DFT results

Suzuki-type Na6CdCl8 (temperature: 150, grain: 20) was studied in r²SCAN, where its c-axis lattice thermal conductivity at 150 K from the Boltzmann transport equation with r2SCAN equals 3.01 W/mK.